Pb2Si3C3Sn2 [P3m1]; rSCAN; density of states within about 0.2 eV of the Fermi level 0.307 states/eV per atom
Sn2CdAu [P-3m1], +3% biaxial strain in the (10-10) plane; r2SCAN; density of states within about 0.2 eV of the Fermi level 0.346 states/eV per atom
MoSe2, sheet; PBE; density of states within about 0.2 eV of the Fermi level 0.438 states/eV per atom
Ti2Si3C3Sn2 [R3m]; LDA; density of states within about 0.2 eV of the Fermi level 0.518 states/eV per atom; spin polarisation near the Fermi level 6.29 %; largest spin moment on one atom 0.467 μB
CrMn2GaN [P4/mmm]; PBE; density of states within about 0.2 eV of the Fermi level 0.778 states/eV per atom; spin polarisation near the Fermi level -13.07 %; largest spin moment on one atom 1.908 μB
Pb2Cu5Ag [Amm2], on the lattice of AgCu5Sn2; PBE; density of states within about 0.2 eV of the Fermi level 0.281 states/eV per atom
NiRuSi4 [R-3m], at 2 GPa; vdW-DF-cx; density of states within about 0.2 eV of the Fermi level 0.344 states/eV per atom
BaSb2 [P21/m], +3% uniaxial strain along [010]; PBE (remark: doubtful); density of states within about 0.2 eV of the Fermi level 0.180 states/eV per atom
Ta6W [Fmmm]; LDA; density of states within about 0.2 eV of the Fermi level 1.167 states/eV per atom
PdCoOS [R3m]; PBE (remark: doubtful); density of states within about 0.2 eV of the Fermi level 0.356 states/eV per atom
VScH2 [Pmmm]; LDA; density of states within about 0.2 eV of the Fermi level 0.612 states/eV per atom
AlGa3P2Sb2 [P3m1]; PW91; density of states within about 0.2 eV of the Fermi level 0.051 states/eV per atom
PbGe2Si7 [R3m]; PBE; density of states within about 0.2 eV of the Fermi level 0.098 states/eV per atom
Ti3TaSi4 [Pmmm]; TPSS; density of states within about 0.2 eV of the Fermi level 0.560 states/eV per atom
RuCaO2Se [P4/mmm]; LDA; density of states within about 0.2 eV of the Fermi level 0.500 states/eV per atom
GaYPSb [Pmm2]; rSCAN; density of states within about 0.2 eV of the Fermi level 0.306 states/eV per atom; mean Fermi velocity 3.923 10⁵ m/s
NiAs-type PtBi [P63/mmc]; PBEsol; density of states within about 0.2 eV of the Fermi level 0.466 states/eV per atom; mean Fermi velocity 9.143 10⁵ m/s
NbRhCoAg [Pmmm], +3% biaxial strain in the (001) plane, other dimensions held; PBEsol; density of states within about 0.2 eV of the Fermi level 0.290 states/eV per atom; mean Fermi velocity 3.496 10⁵ m/s; energy relative to the unstrained cell 36.38 meV/atom; mean in-plane stress, positive in tension 13.19 GPa
SrAg4Sb2 [R-3m]; PW91; density of states within about 0.2 eV of the Fermi level 0.143 states/eV per atom
Ni6FeMn [P4/mmm], -1.2% biaxial strain in the (001) plane; PBEsol; density of states within about 0.2 eV of the Fermi level 0.764 states/eV per atom; spin polarisation near the Fermi level -32.21 %; largest spin moment on one atom 3.175 μB; energy relative to the unstrained cell 2.841 meV/atom; mean in-plane stress, positive in tension -3.624 GPa
FeInO3 [Pm-3m], on the lattice of LaFeO3; PBE; density of states within about 0.2 eV of the Fermi level 0.474 states/eV per atom; spin polarisation near the Fermi level -43.64 %; largest spin moment on one atom 2.623 μB
RuNi3Si4 [Pm]; PBEsol; density of states within about 0.2 eV of the Fermi level 0.228 states/eV per atom
L12 Pt3Ti [Pm-3m], -1.2% biaxial strain in the (001) plane; r2SCAN; density of states within about 0.2 eV of the Fermi level 0.354 states/eV per atom; mean Fermi velocity 2.950 10⁵ m/s; energy relative to the unstrained cell 5.230 meV/atom; mean in-plane stress, positive in tension -4.751 GPa
palladium (Pd) [Fm-3m]; LAK; density of states within about 0.2 eV of the Fermi level 2.194 states/eV per atom; mean Fermi velocity 2.591 10⁵ m/s